W (Pm-3n), manganese interstitial migration; optB86b-vdW on r2SCAN geometries (remark: the same calculation in r2SCAN missed its lab check); energy of the highest saddle above the substitutional guest 5.26 eV